Calculated properties

1. Ag3Cl8CuNa3 (C2/m): r2SCAN+U avg. Bader vol. (Na) 9.2 Å3, avg. Bader vol. (Ag) 19.9 Å3, avg. Bader vol. (Cu) 11.1 Å3, avg. Bader vol. (Cl) 29.4 Å3